First-principles data

TiTaP2 (space group No. 164)
functional: r2SCAN
Im ε_inter at ħω = 3 eV: 16
Im ε_inter at ħω = 5 eV: 8.9

PdThTe2 (space group No. 156)
functional: r²SCAN+rVV10
main component V_zz of the EFG tensor at Th: 14.9 ×10²¹ V/m²
EFG asymmetry parameter η at the Th site: 0.00
Th NQCC (absolute value): 1119 MHz
maximum thorium nuclear quadrupole resonance (NQR) frequency: 336 MHz